Simulation summary

Formula & Symmetry & Case & Theory & Result \\
\hline
Pu2C3-type yttrium sesquicarbide & - & (110) face, terminated by half a plane of C, with C beneath & r²SCAN & average surface energy of the two slab faces 1.11 J m-2; mean direction-averaged surface stress (tensile positive) -0.6 N/m \\
Ca2Pd2Al & C2/c & (001) surface, ending in Al over Ca & r²SCAN & vacuum work function 3.52 eV \\
potassium hexabromoselenate & P4/mnc & (100) face, terminated by half a plane of Br, with half a plane of Br and K2SeBr2 beneath, from the bulk band edges & HSE06 & E_vac − E_CBM 4.61 eV \\
GaH2P3O10·2H2O & P2/c & - & r2SCAN+rVV10 & V/N 10.1 Å³/atom \\
Ca4Al2Si2O11 & C2 & B dopant on a Si site & r2SCAN with HSE06 band edges & number of unpaired electrons (q = +1) 0.00; number of unpaired electrons (q = 0) 1; number of unpaired electrons (q = -1) 0.00 \\
lithium ozonide & Imm2 & (130) face, O-terminated, with LiO beneath, from the bulk band edges & HSE06 & ionization potential (IP) 8.06 eV \\
Ag2HgSnTe2S2 & C2 & F dopant on a Te site & r2SCAN+rVV10 with HSE06 band edges & donor level (+/0) above E_v 0.65 eV; donor level (+/0) below E_c 0.01 eV \\
K5AgO2S & P4/mmm & F dopant on an O site, at the allowed chemical potentials that minimize its formation energy & r2SCAN+rVV10 with HSE06 band edges & ΔE_f(q = +1) with the Fermi energy at the VBM 0.06 eV; ΔE_f(q = 0) with the Fermi energy at the VBM 2.12 eV; ΔE_f(q = -1) with the Fermi energy at the VBM 4.67 eV \\